Calculated properties

β-Si₃N₄(0001) surface with 6.0 NH₂/nm² and 6.0 NH/nm², reaction Al-N-H* + AlMe3 → Al-N-AlMe2* + CH4 (next cycle's ligand exchange; following N-H* + AlMe3 → N-AlMe2* + CH4 and then N-AlMe2* + NH3 → N-AlMe(NH2)* + CH4 and then N-AlMe(NH2)* + NH3 → N-Al(NH2)2* + CH4; the grafted Al is bonded to one N and two NH2 of the surface), simulation box cross-sectional area: 1.50 nm2 by transition-state theory on rev-vdW-DF2//r²SCAN+rVV10 (remark: r2SCAN+rVV10 missed its lab check on barriers; other bonds change too) -> log10 of the reaction rate per free site (s⁻¹) from the gas phase at 1 Torr and 400 °C 3.2, log_10 k(100 °C) for barrier crossing by the adsorbed reactant (k in s⁻¹) -1.1, log_10 k(200 °C) for barrier crossing by the adsorbed reactant (k in s⁻¹) 1.8, log_10 k(300 °C) for barrier crossing by the adsorbed reactant (k in s⁻¹) 3.7, log_10 k(400 °C) for barrier crossing by the adsorbed reactant (k in s⁻¹) 5.0
the gas-phase protolysis Sc(OH)2Cl + H2O → Sc(OH)3 + HCl by collision-limit rate theory on ωB97M-V//ωB97X-D3(BJ) (remark: this method missed its lab check on rates; no saddle was found, and the real rate may be far lower; a structure keeps a stray imaginary mode) -> base-10 logarithm of an upper bound on the probability of reaction per collision (100 °C, high-pressure limit) -7.0, base-10 logarithm of an upper bound on the probability of reaction per collision (200 °C, high-pressure limit) -5.6, base-10 logarithm of an upper bound on the probability of reaction per collision (300 °C, high-pressure limit) -4.7, base-10 logarithm of an upper bound on the probability of reaction per collision (400 °C, high-pressure limit) -4.0
near-interfacial V_O defect with one N atom added, a-HfO₂ on a-SiO₂, at a depth of 5.5 Å in amorphous HfO₂ from interface 1 by HISS (remark: one site in one model; the defect moves or rebonds away from this site; includes a wider rearrangement of the stack; an unsure charge correction; the same calculation in HSE06 missed its lab check) -> defect level (+4/0) above EV of a-HfO₂ 2.70 eV
amorphous In-Ga-Zn-O (In:Ga:Zn = 2:1:3), O atom (bonded to 1 In, 1 Ga and 1 Zn; 2.69 Å from the defect) at an O vacancy with one H 2.2 Å away (charge -1; as H on metal; the missing O was bonded to 1 Ga and 2 Zn; the metals nearest to the vacant site are In at 1.6 Å, In at 1.8 Å, Ga at 2.5 Å, Zn at 2.6 Å and Zn at 3.2 Å) by HSE06 on r²SCAN geometries (remark: such values missed their lab check; a learned potential made the glass; the structure isn't a minimum in HSE06; metals trap two of the electrons, and in HSE06 such forms are almost never as stable as charge +1; includes a lasting rearrangement of the glass) -> ¹⁷O quadrupolar coupling constant C_Q 3.78 MHz